Relaxed structures from a DFT study of the aqueous equilibrium [Hf(OH)2(H2O)6]²⁺ + C2H5NO2 ⇌ [Hf(C2H4NO2)(OH)(H2O)4]²⁺ + 3 H2O; ligand, in any protonation state: acetohydroxamate

They can include metastable forms and fragments. Learned potentials proposed many of the starting structures.

A dissolved species (2 C, 13 H, 1 Hf, 1 N and 7 O atoms, charge +2, singlet), relaxed in B3LYP-D4 in a continuum of water:
24
pbc="F F F"
Hf -0.694 0.282 0.318
C 1.968 -2.414 -2.007
C 1.181 -1.677 -0.983
O 0.417 -0.69 -1.28
N 1.23 -2.004 0.288
O 0.482 -1.275 1.15
H 1.278 -2.825 -2.759
H 2.554 -3.226 -1.557
H 2.642 -1.707 -2.515
O -1.008 0.206 2.542
O 1.006 1.692 0.806
O -2.359 -0.612 -0.063
O -0.758 1.583 -1.511
O -1.926 2.116 0.928
H 1.787 -2.764 0.68
H -1.333 0.99 3.015
H -0.364 -0.244 3.113
H 0.966 2.643 0.608
H 1.486 1.598 1.646
H -3.266 -0.898 -0.207
H -0.093 1.446 -2.207
H -0.94 2.536 -1.463
H -2.769 2.263 0.466
H -1.488 2.981 0.991

A dissolved species (2 C, 15 H, 1 Hf, 1 N and 8 O atoms, charge +2, singlet), relaxed in B3LYP-D4 in a continuum of water:
27
pbc="F F F"
Hf 0.238 0.63 -0.515
C -1.607 -2.646 1.949
C -0.743 -1.652 1.253
O -1.218 -0.759 0.472
N 0.563 -1.661 1.42
O 1.298 -0.731 0.762
H -2.161 -3.226 1.196
H -1.018 -3.326 2.579
H -2.341 -2.109 2.57
O 2.179 0.087 -1.63
O -0.641 1.814 1.201
O 1.869 1.874 0.531
O -0.148 -0.997 -2.036
O -1.902 1.033 -1.245
O 0.352 2.187 -1.799
H 1.069 -2.316 2.016
H 2.792 -0.481 -1.132
H 2.708 0.822 -1.981
H -0.311 2.718 1.337
H -1.607 1.841 1.304
H 2.465 2.387 -0.038
H 2.436 1.368 1.138
H -1.068 -1.221 -2.256
H 0.347 -0.96 -2.871
H -2.639 0.743 -0.682
H -2.087 1.948 -1.513
H 1.177 2.633 -2.033

A dissolved species (2 C, 15 H, 1 Hf, 1 N and 8 O atoms, charge +2, singlet), relaxed in B3LYP-D4 in a continuum of water:
27
pbc="F F F"
Hf 0.235 0.676 -0.513
C -1.635 -2.564 1.988
C -0.763 -1.593 1.269
O -1.232 -0.71 0.475
N 0.543 -1.611 1.433
O 1.283 -0.702 0.753
H -2.2 -3.152 1.248
H -1.051 -3.239 2.627
H -2.359 -2.007 2.601
O 2.127 0.069 -1.673
O -0.595 1.931 1.181
O 1.93 1.854 0.509
O -0.268 -0.891 -2.065
O -1.918 1.224 -1.082
O 0.37 2.224 -1.806
H 1.046 -2.261 2.036
H 2.716 -0.55 -1.208
H 2.689 0.79 -2.002
H -1.446 1.667 1.569
H 0.007 2.129 1.918
H 2.405 2.508 -0.03
H 2.605 1.309 0.949
H -1.202 -1.12 -2.203
H 0.138 -0.802 -2.944
H -2.605 0.542 -1.006
H -2.023 1.649 -1.949
H 1.205 2.629 -2.076

A dissolved species with 12 outer waters (2 C, 37 H, 1 Hf, 1 N and 19 O atoms, charge +2, singlet), relaxed in B3LYP-D4 in a continuum of water:
60
pbc="F F F"
Hf -0.889 -0.297 -1.088
C 1.648 -2.873 -3.745
C 0.941 -2.19 -2.627
O 0.228 -1.14 -2.812
N 1.031 -2.64 -1.399
O 0.358 -1.952 -0.433
H 0.908 -3.18 -4.5
H 2.208 -3.749 -3.395
H 2.338 -2.157 -4.219
O -1.045 -0.387 1.105
O 0.818 1.05 -0.707
O -2.475 -1.369 -1.436
O -1.131 1.073 -2.839
O -2.238 1.398 -0.5
H 1.493 -3.511 -1.08
H -0.938 0.477 1.604
H -0.748 -1.102 1.724
H 0.905 1.974 -1.055
H 1.251 1.063 0.196
H -3.327 -1.779 -1.604
H -0.393 1.201 -3.504
H -1.553 1.931 -2.677
H -2.944 1.207 0.183
H -1.82 2.261 -0.234
O 2.103 -1.573 1.676
H 1.54 -1.719 0.876
H 2.911 -2.09 1.537
O -1.043 3.647 0.343
H -1.536 4.48 0.374
H -0.241 3.81 -0.212
O 1.924 1.152 1.714
H 2.099 0.187 1.825
H 1.11 1.348 2.222
O 1.228 3.653 -1.142
H 1.446 4.147 -1.946
H 2.024 3.689 -0.548
O 1.697 -4.984 0.027
H 0.869 -4.798 0.529
H 2.411 -4.885 0.675
O 0.899 1.008 -4.528
H 1.038 0.118 -4.149
H 1.677 1.522 -4.259
O -3.094 1.699 3.803
H -3.495 2.492 4.194
H -3.156 1.02 4.494
O -0.684 1.869 2.45
H -1.475 1.89 3.034
H -0.814 2.591 1.793
O -0.762 -4.078 1.03
H -0.576 -3.305 0.456
H -0.684 -3.684 1.921
O 3.173 3.434 0.726
H 4.074 3.249 0.421
H 2.854 2.589 1.12
O -4.146 0.98 1.312
H -3.809 1.195 2.212
H -4.404 0.047 1.355
O -0.201 -2.153 3.001
H -0.335 -1.835 3.907
H 0.753 -2.022 2.799

A dissolved species with 12 outer waters (2 C, 37 H, 1 Hf, 1 N and 19 O atoms, charge +2, singlet), relaxed in B3LYP-D4 in a continuum of water:
60
pbc="F F F"
Hf -0.356 -0.537 -0.316
C 2.323 -3.606 -2.114
C 1.385 -2.806 -1.279
O 1.128 -1.574 -1.534
N 0.775 -3.327 -0.244
O -0.049 -2.501 0.449
H 1.947 -3.629 -3.149
H 2.426 -4.631 -1.737
H 3.306 -3.112 -2.122
O -1.065 -0.667 1.764
O 1.279 0.696 0.531
O -2.065 -1.206 -1.223
O 0.045 0.673 -2.123
O -1.504 1.353 0.094
H 0.878 -4.299 0.111
H -1.393 0.051 2.382
H -0.853 -1.46 2.278
H 1.577 1.509 0.028
H 1.112 1.036 1.461
H -2.553 -0.559 -1.755
H -0.019 0.23 -3.023
H -0.243 1.614 -2.185
H -2.42 1.38 0.48
H -1.341 2.165 -0.44
O 2.181 0.741 4.997
H 1.915 -0.164 5.225
H 2.068 1.242 5.82
O -4.111 -1.382 0.646
H -4.907 -1.66 0.168
H -3.383 -1.416 -0.023
O 1.939 4.147 1.984
H 1.477 3.375 2.393
H 1.332 4.895 2.093
O -0.531 3.227 -1.577
H 0.395 3.365 -1.242
H -0.798 4.026 -2.055
O -1.969 1.292 3.279
H -2.272 1.039 4.165
H -2.782 1.421 2.735
O -0.121 -0.646 -4.401
H -0.705 -0.243 -5.062
H -0.583 -1.474 -4.112
O 1.031 -5.949 0.747
H 1.495 -5.982 1.599
H 0.179 -6.379 0.919
O -3.872 1.225 1.326
H -4.626 1.771 1.06
H -4.101 0.283 1.099
O -1.326 -2.845 -3.301
H -2.125 -3.181 -3.734
H -1.649 -2.347 -2.508
O 0.804 1.819 2.896
H -0.156 1.77 3.082
H 1.259 1.418 3.678
O 1.92 3.065 -0.522
H 2.753 3.205 -1.033
H 2.01 3.557 0.332
O 4.237 3.427 -1.959
H 4.597 2.592 -2.296
H 4.106 3.972 -2.751

A dissolved species with 12 outer waters (2 C, 39 H, 1 Hf, 1 N and 20 O atoms, charge +2, singlet), relaxed in B3LYP-D4 in a continuum of water:
63
pbc="F F F"
Hf 0.223 -0.026 0.217
C -1.98 -3.105 2.705
C -1.008 -2.244 1.974
O -1.381 -1.347 1.143
N 0.283 -2.383 2.159
O 1.103 -1.557 1.457
H -2.582 -3.665 1.973
H -1.472 -3.806 3.379
H -2.662 -2.462 3.282
O 2.106 -0.768 -0.855
O -0.562 1.071 1.969
O 1.982 1.014 1.315
O -0.398 -1.434 -1.369
O -1.8 0.807 -0.545
O 0.619 1.635 -0.982
H 0.756 -2.994 2.847
H 2.746 -1.226 -0.29
H 2.626 -0.211 -1.495
H -0.297 2.03 2.068
H -1.539 1.032 2.159
H 2.591 1.545 0.745
H 2.551 0.462 1.893
H -1.353 -1.644 -1.533
H 0.04 -1.419 -2.272
H -2.636 0.382 -0.224
H -1.88 1.778 -0.406
H 1.503 2.039 -0.903
O 3.348 2.434 -0.509
H 3.726 3.324 -0.555
H 3.624 1.952 -1.321
O -3.872 -0.746 0.297
H -3.11 -1.171 0.752
H -3.877 -1.197 -0.574
O 3.442 0.754 -2.64
H 4.101 0.345 -3.221
H 2.684 1.027 -3.212
O -3.002 -1.867 -2.109
H -3.201 -2.64 -2.658
H -2.966 -1.092 -2.721
O 2.101 -3.471 4.044
H 2.572 -4.295 3.843
H 2.74 -2.763 3.839
O 3.352 -1.02 2.796
H 2.607 -1.377 2.252
H 4.161 -1.278 2.328
O -1.181 3.491 -0.409
H -0.423 2.933 -0.748
H -1.388 4.133 -1.104
O 0.578 -1.337 -3.819
H 0.735 -0.363 -3.888
H 1.452 -1.744 -3.916
O -3.186 1.027 2.572
H -3.704 0.67 1.828
H -3.535 1.92 2.715
O 0.978 1.339 -3.623
H 0.61 2.058 -4.156
H 0.699 1.5 -2.679
O -0.12 3.7 2.102
H 0.809 3.972 2.05
H -0.483 3.84 1.195
O -2.479 0.533 -3.299
H -2.159 0.758 -2.4
H -3.212 1.145 -3.463

A dissolved species with 12 outer waters (2 C, 39 H, 1 Hf, 1 N and 20 O atoms, charge +2, singlet), relaxed in B3LYP-D4 in a continuum of water:
63
pbc="F F F"
Hf 0.069 -0.741 0.11
C -2.242 -3.946 2.279
C -1.244 -3.006 1.693
O -1.554 -2.138 0.813
N 0.016 -3.039 2.071
O 0.867 -2.159 1.497
H -2.701 -4.532 1.468
H -1.783 -4.624 3.01
H -3.038 -3.363 2.766
O 2.108 -1.357 -0.683
O -1.001 0.328 1.783
O 1.589 0.525 1.284
O -0.179 -2.129 -1.636
O -1.951 -0.24 -0.882
O 0.395 0.95 -1.072
H 0.402 -3.676 2.767
H 2.83 -1.47 -0.006
H 2.479 -0.83 -1.435
H -0.749 1.288 1.886
H -1.995 0.299 1.735
H 2.328 0.891 0.729
H 2.008 0.131 2.093
H -0.658 -1.847 -2.478
H 0.668 -2.512 -1.915
H -2.702 -0.266 -0.247
H -2.001 0.653 -1.294
H 1.246 1.405 -0.989
O 0.513 0.729 -3.745
H 0.08 1.539 -4.088
H 0.393 0.79 -2.758
O -1.731 2.422 -1.652
H -0.838 2.068 -1.398
H -1.646 2.666 -2.599
O 0.01 2.79 2.012
H -0.226 3.356 1.26
H 0.824 2.327 1.733
O -3.603 0.374 1.222
H -4.376 0.104 1.74
H -3.743 1.32 0.949
O -3.655 2.889 0.24
H -2.948 2.807 -0.445
H -3.333 3.561 0.86
O 2.648 -0.613 3.501
H 1.745 -0.685 3.904
H 3.143 0 4.065
O 3.068 0.19 -2.733
H 3.742 -0.152 -3.34
H 2.295 0.441 -3.288
O 3.977 -1.745 1.222
H 3.574 -1.419 2.054
H 4.777 -1.21 1.106
O -1.138 2.938 -4.368
H -1.817 2.757 -5.039
H -0.805 3.824 -4.584
O 3.452 1.58 -0.358
H 3.441 1.202 -1.266
H 3.478 2.542 -0.47
O 0.027 -0.683 4.272
H -0.196 -0.021 4.944
H -0.381 -0.35 3.444
O -1.21 -1.358 -3.919
H -2.115 -1.019 -3.842
H -0.632 -0.553 -3.984
